Simulation summary

r2SCAN gives an In atom (bonded to 5 O; 3.20 Å from the defect) at an O vacancy (charge 0; the missing O was bonded to 3 In and 1 Zn; nearest metals In at 1.9 Å, Zn at 1.9 Å, In at 2.1 Å, In at 3.2 Å and Zn at 3.5 Å) in a-InGaZnO (In:Ga:Zn = 3:2:1) (remark: such values missed their lab check, which had only other elements; a learned potential made the glass; it may ionize in a larger cell) a ¹¹⁵In quadrupole coupling C_Q (eQV_zz/h) of 321 MHz and an electric field gradient asymmetry parameter of 0.35.

HSE06-D3(BJ)//r²SCAN+rVV10 with a ωB97M-V cluster correction gives the etch step (*Ge)2GeI2 + I2(g) → (*Ge)GeI3 + *GeI (I2 breaking the Ge-Ge back bond; once the site has reacted with 1 HI) on Ge(111), with one H on each top Ge atom (1.25 nm² cell) (remark: not checked against measurements; a ligand bridges two atoms, which the equation doesn't show; other bonds change too) an energy of reaction, separated reactants to product of 0.61 eV.